Calculated properties

trigonal Zn2Be2S3Se (P3m1, No. 156) was studied in PBEsol, where its static dielectric constant equals 8.
wurtzite ZnO (P63mc, No. 186) (sheared by +4.5% between the [11-20] and [0001] axes) was studied in LDA (remark: doubtful), where its static dielectric constant equals 10. As measured, unstrained ZnO (wurtzite, P63mc) has a static permittivity of 8.5 (298 K).
tetragonal TiPbO3 was studied in PBEsol (remark: doubtful), where its static dielectric constant equals 78. Experimentally, it has a static permittivity of 200 (perovskite, approximate value).
Within PBE+D3(BJ), trigonal ZrHfS4 (P-3m1, No. 164) (uniaxial strain ε = -0.8% along [1-100]) is found to have a static dielectric constant of 34.
Within PBEsol, hexagonal La2O3 (P-3m1) (-1% biaxial strain in the (0001) plane) is found to have a static dielectric constant of 26. Experiment gives unstrained La2O3 (P-3m1) a static permittivity of 30 (approximate value).
Within PBE+D3(BJ), rhombohedral CdCl2 (R-3m, No. 166) (uniaxial strain ε = -2% along [11-20]) is found to have a static dielectric constant of 7.
orthorhombic MgCl2 (Pnnm, No. 58) was studied in PBEsol, where its static dielectric constant equals 8.
rhombohedral InAlN2 (R-3m, No. 166) (uniaxial strain ∥ [0001]: +2.25%, transverse dimensions constant) was studied in LDA, where its static dielectric constant equals 31.
alpha-AlLiO2 was studied in PBE, where its static dielectric constant equals 12.
Within PBEsol+D3(BJ), cubic InP (F-43m, No. 216) (remark: doubtful) is found to have a static dielectric constant of 14. Measurements on InP (F-43m) find a static permittivity of 12.35 (cubic).
wurtzite BeS (P63mc) was studied in PBEsol, where its static dielectric constant equals 7.
Within PBEsol, InAlO3 (R3c) is found to have a static dielectric constant of 13.